Simulation summary

1. Ga$_{3}$Al$_{5}$N$_{7}$As (No. 8), Mg substituting for Ga (Mg$_{Ga}$) (site 1 of 3), 1 in 6: r2SCAN+SOC (remark: doubtful: it includes the strain energy of another functional's geometry) ΔE$_{sub}$ -0.84 eV
2. AgBC$_{4}$N$_{4}$ (No. 215), Y substituting for Ag (Y$_{Ag}$), 1 in 4: optB88-vdW (remark: doubtful: it includes the strain energy of another functional's geometry) ΔE$_{sub}$ -1.99 eV
3. Y$_{2}$Cu$_{7}$Al (No. 115), Fe substituting for Cu (Fe$_{Cu}$) (site 2 of 5), 1 in 28: r2SCAN+rVV10 ΔE$_{sub}$ 0.69 eV
4. Mg3Zn5S8 (P3m1), P substituting for S (site 5 of 8), 1 in 24: r2SCAN+D3(BJ) (remark: doubtful: it includes the strain energy of another functional's geometry) ΔE$_{sub}$ 3.91 eV
5. antiperovskite Sr3SnO (Pm-3m), Ca substituting for Sr, 1 in 24: r²SCAN ΔE$_{sub}$ -0.04 eV
6. Sc$_{5}$Si$_{3}$ (No. 193), Hf substituting for Sc (Hf$_{Sc}$) (8-fold site), 1 in 30: HSE ΔE$_{sub}$ 0.29 eV
7. L12 Pd$_{3}$Sn, Rh substituting for Sn (Rh$_{Sn}$), 1 in 8: GGA-PBEsol ΔE$_{sub}$ 3.02 eV
8. Hf4SnC2Se (P-6m2), S substituting for Se, 1 in 4: MS0 (remark: doubtful: it includes the strain energy of another functional's geometry) ΔE$_{sub}$ -0.67 eV
9. KNbO$_{3}$ (No. 38), Cs substituting for K (Cs$_{K}$), 1 in 6: GGA-PBEsol ΔE$_{sub}$ 1.14 eV
10. palmierite-type Ba3Nb2O8 (R-3m), Y substituting for Nb, 1 in 4: r²SCAN (remark: doubtful: it includes the strain energy of another functional's geometry) ΔE$_{sub}$ 5.53 eV
11. BaGa4O7 (Pmn21), Pb substituting for Ga (site 2 of 2), 1 in 16: HSE ΔE$_{sub}$ 4.08 eV
12. Ta$_{3}$W$_{5}$ (No. 229), vanadium substituting for Ta, 1 in 12: r²SCAN ΔE$_{sub}$ 0.24 eV
13. ordered MgSe$_{0.5}$Te$_{0.5}$ (No. 8), As substituting for Se (As$_{Se}$) (site 2 of 2), 1 in 12: r2SCAN+rVV10 (remark: doubtful: it includes the strain energy of another functional's geometry) ΔE$_{sub}$ 2.87 eV
14. HfV$_{3}$Al$_{2}$C$_{2}$ (No. 156), Ti substituting for vanadium (Ti$_{V}$) (site 3 of 3), 1 in 12: AM05 (remark: doubtful: it includes the strain energy of another functional's geometry) ΔE$_{sub}$ -0.37 eV
15. Sc$_{2}$TiRh$_{5}$B$_{2}$ (No. 127), Ta substituting for Sc (Ta$_{Sc}$), 1 in 8: HSE ΔE$_{sub}$ 2.05 eV
16. fluorite-type PtAl$_{2}$ (No. 225), vanadium substituting for Pt, 1 in 8: GGA-PBEsol ΔE$_{sub}$ 4.69 eV
17. L12 CrNi$_{3}$, Mn substituting for Cr (Mn$_{Cr}$), 1 in 8: PET-OMat-S (machine-learned potential) ΔE$_{sub}$ -0.54 eV
18. TiRhCuAl (F-43m), Zn substituting for Al, 1 in 8: r²SCAN ΔE$_{sub}$ 0.94 eV
19. MnCoGe (No. 194), Mo substituting for Co (Mo$_{Co}$), 1 in 12: r²SCAN (remark: doubtful) ΔE$_{sub}$ 1.15 eV
20. FeSi-type RuSi (No. 198), Pd substituting for Si (Pd$_{Si}$), 1 in 16: rev-vdW-DF2 (remark: doubtful: it includes the strain energy of another functional's geometry) ΔE$_{sub}$ 2.70 eV
21. hexagonal ZrO, Re substituting for Zr (Re$_{Zr}$) (3-fold site), 1 in 18: rMS-RPBEl (remark: doubtful: it includes the strain energy of another functional's geometry) ΔE$_{sub}$ 6.03 eV
22. BaLa$_{3}$In$_{2}$ (No. 26), Pb substituting for In (Pb$_{In}$) (10-fold site), 1 in 8: r²SCAN ΔE$_{sub}$ -0.40 eV
23. Cr$_{4}$Al$_{3}$ (No. 139), Zn substituting for Al (Zn$_{Al}$) (next to 8 Al and 6 Cr), 1 in 15: SevenNet-l3i5 (machine-learned potential) ΔE$_{sub}$ 0.12 eV
24. TiWCr$_{2}$N$_{2}$ (No. 99), O substituting for N (O$_{N}$) (next to 1 Cr, 1 Ti and 4 W), 1 in 8: MS0 (remark: doubtful: it includes the strain energy of another functional's geometry) ΔE$_{sub}$ -0.78 eV